Simulation summary

amorphous Hf2Si2O5N2, reaction Si-N + H2 → Si-H + H-N of one molecule with one Si-N bond, at one 1.78 Å bond picked for a low product, with the attacked Si bonded to 3 O and 1 N, and the leaving N to 3 Si at angles of 116° and 120° to the bond by r2SCAN+rVV10 (remark: barely checked against measurements; a learned potential made the glass; probably about 0.2 eV too low, to judge by coupled cluster on molecules; the search is unsure in glasses with a metal) => saddle-point energy (isolated molecule + pristine glass taken as zero) 1.53 eV, activation barrier ΔE‡ referenced to the molecule's most stable precursor state at the bond 1.18 eV
InN(0001)-(2×2)-In_ad, clean surface, neutral Ge atom on In's site, 1.30 nm² cell by RPBE//r2SCAN+rVV10 (remark: r2SCAN+rVV10 missed its lab check; the polar slab has an unscreened field) => energy change on moving the substituent from the fifth atomic layer to an adatom's place (negative if favourable) 0.55 eV, energy change on moving the solute from the fifth atomic layer to a top-layer site that carries an adatom (negative if favourable) -0.15 eV, segregation energy E(threefold top-layer site) − E(atomic layer 5) 0.32 eV, segregation energy E<sub>seg</sub> in the third atomic layer relative to the fifth (negative if favourable) -0.18 eV
the reaction Al(CH3CH(CH2)CH3)3* + CuCl* → Al(CH3CH(CH2)CH3)3Cl* + Cu* on Al/Cu-terminated η2-CuAl(001) (axes b < c < a) by harmonic transition-state theory on optB88-vdW//rev-vdW-DF2 (remark: the same calculation in rev-vdW-DF2 missed its lab check on barriers; a pose with a barely broken bond is lower; only an estimate, as no saddle converged) => 200 °C forward rate constant per site at unit coverages, log10(k/s⁻¹) -5.1, 300 °C forward rate constant per site at unit coverages, log10(k/s⁻¹) -2.1, 400 °C forward rate constant per site at unit coverages, log10(k/s⁻¹) 0.0
α-cristobalite SiO2(101) with 4.9 single silanols per nm², band of the bend of OH bonded to Hf and Si (one mode per cell) at the reacting site after the step O-HfCl3* + H2 → O-HfHCl2* + HCl (earlier: HfCl4 binds at O-H and loses Cl as HCl), 1.6 nm² cell by rev-vdW-DF2 (remark: not checked against measurements; the product may have lower forms) => infrared intensity I<sub>⊥</sub> (per cell, field perpendicular to the surface plane) 110 km/mol
zinc-blende InP in F-43m, point defect Ta<sub>In</sub>, in its lowest form at each charge by DD-r2SCAN => min eig(P<sub>ij</sub>), elastic dipole tensor, q = +1, E<sub>F</sub> − E<sub>VBM</sub> = 0 (positive for expansion) -2.1 eV, intermediate principal value of the elastic dipole tensor (positive = expansive) for charge state +1, Fermi level at the VBM -0.9 eV, maximum eigenvalue of the elastic dipole tensor P<sub>ij</sub> for q = +1 and E<sub>F</sub> = E<sub>VBM</sub> (positive = expansive) -0.9 eV
sinoite (Si<sub>2</sub>N<sub>2</sub>O), B<sub>Si</sub>–C<sub>N</sub> complex, in its lowest form at each charge by HSE06 (remark: not checked against measurements) => relaxation volume of the defect with charge -1, electron chemical potential at the VBM -1.7 Å3, relaxation volume in charge state -1 with the Fermi level at the conduction band minimum -11.0 Å3
*(CH3)2NNH2 → *CH3N(CH2)NH2 + *H on N(CH3)2*-precovered Mo(110), 4.5 N(CH3)2* nm⁻², surface cell area 1.12 nm² by rev-vdW-DF2 (remark: this method missed its lab check on clean surfaces' barriers; the barrier may be too high, as the path starts above the reactants' lowest state; the layer rearranges into a higher form than its reference, and a lower one may exist) => TS energy vs. gas-phase reactant 0.41 eV, transition-state destabilization relative to the clean surface, both energies referenced to the gas (positive = less stable) 1.69 eV
W<sub>5</sub>Si<sub>3</sub> in I4/mcm, W5Si3-type structure, in tension along [001], other stresses relaxed by r2SCAN (remark: past the first instability in r2SCAN) => lateral strain in the [100] direction at 22.5% elongation -4.4 %, lateral strain in the [100] direction at 25% elongation -4.7 %, lateral strain in the [100] direction at 27.5% elongation -5.0 %, lateral strain in the [100] direction at 30% elongation -5.3 %, lateral strain in the [100] direction at 32.5% elongation -5.6 %, lateral strain in the [100] direction at 35% elongation -5.8 %